Calculated properties

Crystal  System  Method  Permanent electric dipole moment [D]
gaseous Ru(PF3)4  name: tetrakis(trifluorophosphine)ruthenium  ωB97M-V without VV10//ωB97X-D3(BJ)  1.61